{"compound": "SnCuAg2", "space_group": "Pmn21", "method": "GGA-PBEsol", "remark": "without LO-TO splitting", "maximum zone-center phonon frequency (no LO-TO splitting) [cm-1]": 189}
{"compound": "Ir3Ti3GeSi2", "space_group": "P-6", "method": "GGA-PBE", "D_calc [g/cm^3]": 10.51, "mean NN distance [Å]": 2.507, "lattice constant a [Å]": 6.388, "c lattice constant [Å]": 3.797, "average Ir-site bond length (12 nearest neighbors) [Å]": 2.757}
{"compound": "Pb7C3Ge4", "space_group": "R3m", "method": "PET-MAD-S 1.6 (machine-learned potential)", "ΔEf [eV atom⁻¹]": 0.88}
{"compound": "MoSi7C8", "space_group": "R3m", "method": "GFN1-xTB (tight binding)", "mean atomic volume [A^3/atom]": 11.6}
{"compound": "Sn2ZnMgO6", "space_group": "R3", "system": "+3.6% biaxial strain parallel to (0001)", "method": "WC", "remark": "doubtful: it includes the strain energy of another functional's geometry", "energy relative to the unstrained structure [meV atom⁻¹]": 32.99}
{"compound": "Ti4LaPb2LiO12", "space_group": "I4/mmm", "method": "LDA", "remark": "without LO-TO splitting", "maximum zone-center phonon frequency (no LO-TO splitting) [cm-1]": 857}
{"compound": "niobium disulphide (NbS2)", "space_group": "P63mc", "method": "PET-OMat-S (machine-learned potential)", "remark": "doubtful: it includes the strain energy of another functional's geometry", "ΔEf [eV atom⁻¹]": -0.97, "experiment": "NbS2 (phase not stated): formation enthalpy = -356 kJ/mol (298.15 K)"}
{"compound": "Al2InPAs2", "space_group": "Imm2", "method": "GGA-PBE", "remark": "without LO-TO splitting", "maximum zone-center phonon frequency (no LO-TO splitting) [cm-1]": 413}